HfSi3O8 (Cmmm) / MACE-MPA-0 (machine-learned potential) / E_f: -2.89 eV per atom
YScN2 (P4/mmm) / PBEsol / min. optical phonon freq. at Γ (imag. as negative): -135.8 cm^-1
Hg2AsI (P3m1) / PBE+D3(BJ) / V/N: 29.8 A^3/atom
TiCs2Br3I3 (R3m) / r²SCAN / V/N: 40.1 A^3/atom
AgMo (Cmmm) / LAK / D(E) averaged from about 0.2 eV below to about 0.2 eV above EF: 0.731 states/eV per atom
Zn3S2Se (C222), -1.2% uniaxial strain along [010] / PBE / lattice parameter along the a axis: 3.847 Å / cell parameter along the b axis: 6.681 Å / length of lattice vector c: 8.899 Å / ρ_calc: 4.926 g/cm^3 / average nearest-neighbour interatomic distance: 2.416 Å / shortest S nearest-neighbour distance: 2.401 Å
GaAlBi2 (P-4m2), +2% uniaxial strain along [001] / PBE / strain-induced change in total energy: 1.454 meV per atom / axial stress under uniaxial loading (tensile positive): 0.654 GPa
InAuSi (I4mm) / PBEsol / lattice parameter along the a axis: 3.125 Å / length of lattice vector c: 11.71 Å / ρ_calc: 9.870 g/cm^3 / average nearest-neighbour interatomic distance: 2.808 Å